crystal; system; theory; remark; result
reaction Si2H6* → SiH3SiH2* + H* on Si-terminated CoSi2(111) precovered with 4.0 (Cp) per nm²; surface cell area 1.49 nm²; harmonic transition-state theory on optB88-vdW//rev-vdW-DF2; "the same calculation in rev-vdW-DF2 missed its lab check on clean surfaces' barriers; the layer has a lower arrangement that the search missed"; "log10 of the rate constant of the forward reaction in s⁻¹ at 200 °C 0.0; log10 of the rate constant of the forward reaction in s⁻¹ at 300 °C 2.0; log10 of the rate constant of the forward reaction in s⁻¹ at 400 °C 3.5; log10 of the reactive sticking coefficient at 300 °C, neglecting site blocking by the layer -8.7"
cod(ads) → cyclo[CH2CH2CHCHCH2CHCHCH](ads) + H(ads) on Ir(100); cod: 1,5-cyclooctadiene; harmonic transition-state theory on RPBE//rev-vdW-DF2; -; "log10 of the rate constant of the forward reaction in s⁻¹ at 200 °C 8.6; log10 of the rate constant of the forward reaction in s⁻¹ at 300 °C 9.3; log10 of the rate constant of the forward reaction in s⁻¹ at 400 °C 9.8; log₁₀(k_−1/s⁻¹), reverse step, per site with θ = 1 for each reacting adsorbate, T = 300 °C 3.7; common logarithm of the reaction probability per molecule striking the surface from the gas at 300 °C -2.4"
surface reaction CH3CH2I* → CH3CHI* + H* over Rh(111) at a Me-amd coverage of 2.5 per nm²; 1.57 nm² cell, Me-amd: N,N'-dimethylacetamidinate; harmonic transition-state theory on RPBE//rev-vdW-DF2; "the barrier may be too high, as the path starts above the reactants' lowest state; the reactant is unbound in this method, so this means little"; "log10 of the rate constant of the forward reaction in s⁻¹ at 200 °C -6.7; log10 of the rate constant of the forward reaction in s⁻¹ at 300 °C -3.6; log10 of the rate constant of the forward reaction in s⁻¹ at 400 °C -1.3"
SiHCl3* → SiHCl2* + Cl* step on RhSi(011) with Si termination, MnP prototype, axes b < a < c, and 20.2 Rh per nm² preadsorbed; surface cell area 1.58 nm²; harmonic transition-state theory on r²SCAN+rVV10//rev-vdW-DF2; "the same calculation in rev-vdW-DF2 missed its lab check on clean surfaces' barriers; an adsorbed state may be short-lived; it may split as it lands; the saddle is mainly another motion than the bond's breaking"; "log10 of the rate constant of the forward reaction in s⁻¹ at 200 °C 11.2; log10 of the rate constant of the forward reaction in s⁻¹ at 300 °C 11.4; log10 of the rate constant of the forward reaction in s⁻¹ at 400 °C 11.6"
SiH2Cl2* → SiH2Cl* + Cl* step on Co/Si-terminated CoSi(100) carrying 2.6 preadsorbed acetylacetonate (acac) ligands per nm²; 1.56 nm² cell, acac: acetylacetonate; harmonic transition-state theory on rev-vdW-DF2; "this method missed its lab check on clean surfaces' barriers; it may split as it lands; the barrier may be too low, as DFT didn't follow the whole path"; "log10 of the rate constant of the forward reaction in s⁻¹ at 200 °C 1.9; log10 of the rate constant of the forward reaction in s⁻¹ at 300 °C 3.6; log10 of the rate constant of the forward reaction in s⁻¹ at 400 °C 4.8"
the reaction Mo(CO)* → Mo* + CO* on Mo/N-terminated β-Mo2N(001); -; harmonic transition-state theory on RPBE//rev-vdW-DF2; an earlier saddle may be higher; "log10 of the rate constant of the forward reaction in s⁻¹ at 200 °C 11.2; log10 of the rate constant of the forward reaction in s⁻¹ at 300 °C 11.6; log10 of the rate constant of the forward reaction in s⁻¹ at 400 °C 11.9; log₁₀(k_−1/s⁻¹), reverse step, per site with θ = 1 for each reacting adsorbate, T = 300 °C 12.5"
HCOOH* → HCO* + OH* step on acac-precovered Ru(10-15) (1.8 acac nm⁻²); 1.69 nm² cell, acac: acetylacetonate; harmonic transition-state theory on optB88-vdW//rev-vdW-DF2; the same calculation in rev-vdW-DF2 missed its lab check on clean surfaces' barriers; "log10 of the rate constant of the forward reaction in s⁻¹ at 200 °C 9.4; log10 of the rate constant of the forward reaction in s⁻¹ at 300 °C 10.1; log10 of the rate constant of the forward reaction in s⁻¹ at 400 °C 10.6; log₁₀(k_−1/s⁻¹), reverse step, per site with θ = 1 for each reacting adsorbate, T = 300 °C 0.3"
Al(CH3)2Cl* → Al(CH3)Cl* + CH3* on the (110) face of IrAl, Al/Ir-terminated, with 2.9 CH2CHCH2 nm⁻² preadsorbed; surface cell area 1.02 nm²; harmonic transition-state theory on RPBE//rev-vdW-DF2; "no saddle, and the path may rise further; may be too fast, as any rise to the separated fragments isn't counted"; "log10 of the rate constant of the forward reaction in s⁻¹ at 200 °C 9.0; log10 of the rate constant of the forward reaction in s⁻¹ at 300 °C 9.7; log10 of the rate constant of the forward reaction in s⁻¹ at 400 °C 10.1; log10 of the reactive sticking coefficient at 300 °C, neglecting site blocking by the layer -8.8"
MoCl5* → MoCl4* + Cl* on Si-terminated tetragonal MoSi2(112) with 6.5 Cl/nm² preadsorbed; surface cell area 1.24 nm²; harmonic transition-state theory on rev-vdW-DF2; "this method missed its lab check on clean surfaces' barriers; the surface itself rearranges; the layer rearranges into a higher form than its reference, and a lower one may exist; an adsorbed state may be short-lived; the barrier may be far too high, as the path may not begin at the reactant's lowest pose; the saddle has no imaginary mode on a rigid slab; may include a further rebuilding of the surface; the saddle is mainly another motion than the bond's breaking; may be too fast, as any rise to the separated fragments isn't counted; further bonds break past the saddle"; "log10 of the rate constant of the forward reaction in s⁻¹ at 200 °C -7.3; log10 of the rate constant of the forward reaction in s⁻¹ at 300 °C -4.3; log10 of the rate constant of the forward reaction in s⁻¹ at 400 °C -2.2"
reaction Mo(CH2CHCH2)Cp(CO)2* + O* → MoCp(CO)2* + CH2CH(CH2)O* on Mo(111); -; harmonic transition-state theory on optB88-vdW//rev-vdW-DF2; "the same calculation in rev-vdW-DF2 missed its lab check on barriers; a lower path, on which other bonds change too, may exist; the barrier may be far too high, as the path may not begin at the reactant's lowest pose; only an estimate, as no saddle converged"; "log10 of the site-normalized forward rate constant in s⁻¹ at unit coverages, 200 °C -0.8; log10 of the site-normalized forward rate constant in s⁻¹ at unit coverages, 300 °C 1.8; log10 of the site-normalized forward rate constant in s⁻¹ at unit coverages, 400 °C 3.6; log₁₀(k_−1/s⁻¹), reverse step, per site with θ = 1 for each reacting adsorbate, T = 300 °C 7.2"
loss of one F atom from adsorbed AlH2F to the Al/Ru-terminated RuAl(110) surface, leaving AlH2* and F*; -; harmonic transition-state theory on r²SCAN+rVV10//rev-vdW-DF2; "the same calculation in rev-vdW-DF2 missed its lab check on barriers; the slab's lower magnetic state isn't used"; "log10 of the rate constant of the forward reaction in s⁻¹ at 200 °C -5.2; log10 of the rate constant of the forward reaction in s⁻¹ at 300 °C -2.0; log10 of the rate constant of the forward reaction in s⁻¹ at 400 °C 0.3; log₁₀(k_−1/s⁻¹), reverse step, per site with θ = 1 for each reacting adsorbate, T = 300 °C 13.1; common logarithm of the reaction probability per molecule striking the surface from the gas at 300 °C 0.0"
SiF2CH3* dissociation to SiFCH3* + F* at the (111) surface of platinum; -; harmonic transition-state theory on optB88-vdW//rev-vdW-DF2; the same calculation in rev-vdW-DF2 missed its lab check on barriers; "log10 of the rate constant of the forward reaction in s⁻¹ at 200 °C -4.9; log10 of the rate constant of the forward reaction in s⁻¹ at 300 °C -1.8; log10 of the rate constant of the forward reaction in s⁻¹ at 400 °C 0.3; log₁₀(k_−1/s⁻¹), reverse step, per site with θ = 1 for each reacting adsorbate, T = 300 °C 11.4"
SiCH3* → CH3* + Si* on Al/Cu-terminated η2-CuAl(001) (axes b < c < a); -; harmonic transition-state theory on RPBE//rev-vdW-DF2; -; "log10 of the rate constant of the forward reaction in s⁻¹ at 200 °C 1.9; log10 of the rate constant of the forward reaction in s⁻¹ at 300 °C 3.8; log10 of the rate constant of the forward reaction in s⁻¹ at 400 °C 5.1; log₁₀(k_−1/s⁻¹), reverse step, per site with θ = 1 for each reacting adsorbate, T = 300 °C 3.0"
SiHCl3* → SiHCl2* + Cl* over Si-terminated C54-TiSi2(111) in the presence of 10.3 Cl per nm²; surface cell area 1.36 nm²; harmonic transition-state theory on rev-vdW-DF2; "this method missed its lab check on clean surfaces' barriers; the surface itself rearranges; the layer rearranges into a lower form than its reference; the layer has a lower arrangement that the search missed; counts from the reactant's rearranged layer; the top may be too high, as its layer is in a higher form than the reactant's; may include a further rebuilding of the surface"; "log10 of the rate constant of the forward reaction in s⁻¹ at 200 °C -12.7; log10 of the rate constant of the forward reaction in s⁻¹ at 300 °C -8.5; log10 of the rate constant of the forward reaction in s⁻¹ at 400 °C -5.6"
cleavage of adsorbed AlI3 to adsorbed AlI2 plus adsorbed I on Al/Ni-terminated NiAl(110) precovered to 2.4 dmap per nm²; 1.64 nm² cell, dmap: 1-dimethylamino-2-propoxide; harmonic transition-state theory on rev-vdW-DF2; "this method missed its lab check on clean surfaces' barriers; it may split as it lands; the layer has a lower arrangement that the search missed; the saddle has no imaginary mode on a rigid slab; may be too fast, as any rise to the separated fragments isn't counted"; "log10 of the rate constant of the forward reaction in s⁻¹ at 200 °C 8.3; log10 of the rate constant of the forward reaction in s⁻¹ at 300 °C 9.0; log10 of the rate constant of the forward reaction in s⁻¹ at 400 °C 9.5"
cleavage of CH2CCHNCH2* into CH2CCHNCH* and H* on the Al/Cu-terminated (101) surface of θ-phase CuAl2; -; harmonic transition-state theory on r²SCAN+rVV10//rev-vdW-DF2; the same calculation in rev-vdW-DF2 missed its lab check on barriers; "log10 of the rate constant of the forward reaction in s⁻¹ at 200 °C 3.2; log10 of the rate constant of the forward reaction in s⁻¹ at 300 °C 5.0; log10 of the rate constant of the forward reaction in s⁻¹ at 400 °C 6.3; log₁₀(k_−1/s⁻¹), reverse step, per site with θ = 1 for each reacting adsorbate, T = 300 °C 5.9; common logarithm of the reaction probability per molecule striking the surface from the gas at 300 °C 0.0"